{"compound": "monoclinic ordered RbCuCl1.5Br1.5", "space_group": "Cm", "method": "DFT (PBEsol)", "minimum first-shell coordination distance d_min of Cl [Å]": 2.302, "longest center-to-vertex distance in the Cl coordination polyhedron [Å]": 2.496}
{"compound": "Cu4ClI3", "space_group": "Cm", "method": "DFT (PBEsol)", "minimum first-shell coordination distance d_min of Cl [Å]": 2.329, "longest center-to-vertex distance in the Cl coordination polyhedron [Å]": 2.413}